First-principles data

mBEEF gives monoclinic BiHfSr2O6 (space group P21/c, monoclinic) (remark: doubtful: it includes the strain energy of another functional's geometry) a formation energy from the elements of -2.79 eV/atom.

r2SCAN predicts that tetragonal MgCoGe (space group P4/nmm, tetragonal) has a formation energy from the elements of -0.23 eV/atom.

PBEsol gives orthorhombic Bi2SnSr2 (space group Immm, orthorhombic) a formation energy from the elements of -0.69 eV/atom.

PBEsol predicts that rhombohedral Al2In2Sc3N7 (space group R3m, rhombohedral) has a formation energy from the elements of -1.14 eV/atom.